Simulation summary

An O atom (in C6H15O3Si; bonded to C and Si; accepting an H bond from O) of the adsorbed product of the step O-H* + Si(OEt)4 → O-Si(OEt)3* + EtOH on OH-terminated amorphous SiO₂ (4.1 OH nm⁻²) (coverage 0.69 per nm²) was studied in r²SCAN+rVV10 (remark: one small patch, and a learned potential made the glass; the surface is metastable, as it has a lower form; the product may have lower forms), where its O-C bond distance equals 1.45 Å, its O-Si bond distance equals 1.64 Å, its hydrogen-bond distance to the H of the donor O–H group equals 1.75 Å and its vertical distance above the highest heavy atom of the adsorbate-free surface equals 0.7 Å.